{"formula": "monoclinic HfO2", "sg": "P2_1/c", "case": "(N(O)–Nb(Hf)) defect complex, charge -1, spin 1/2, on the O site with 4 Hf at a mean 2.20 Å, about C1 symmetry, nucleus: O with 2 Hf at 2.01 to 2.14 Å and 1 Nb at 2.05 Å, 2.05 Å from the atom with the most spin", "xc": "PBEsol on HSE06 geometries", "isotropic hyperfine interaction with the oxygen-17 nucleus [MHz]": 3.85, "axial component of the ¹⁷O hyperfine tensor, (A∥ − A_iso)/2 [MHz]": -3.84, "spin density integrated over the atom's Voronoi cell [electrons]": 0.040}
{"formula": "amorphous SiO2 terminated with 2.1 OSiMe3 and 2.1 OH per nm²", "case": "surface C atom (bonded to 3 H, and to O of the adsorbate; 1.0 Å below the adsorbate-free surface's top heavy atom) beside reacted O2 (turned into CH3O2 (with CH3 from the slab, on Si)), surface concentration Γ = 0.69 nm⁻²", "xc": "HSE06 ΔSCF on r²SCAN+rVV10 geometries", "remark": "its lab check passed, but had no case like this; one small patch, and a learned potential made the glass; the surface is metastable, as it has a lower form; other products may be lower", "BE(C 1s) relative to E_vac of the surface prior to adsorption (single-line experimental calibration) [eV]": 291.31}